Crystal  Functional  Remark  Minimum Mo(ads)-Mo(surf) bond distance [Å]  Shortest interfacial I–Mo bond, adsorbate I to surface Mo [Å]  Shortest interfacial O–Mo bond, adsorbate O to surface Mo [Å]  r_max(Mo–I), adsorbate-internal bonds [Å]  Adsorbate Mo–O bond length [Å]
MoOI₄ adsorbed on the Mo (321) facet  rev-vdW-DF2  some starts fell apart, so it may be short-lived  2.75  2.77  2.03  3.07  2.14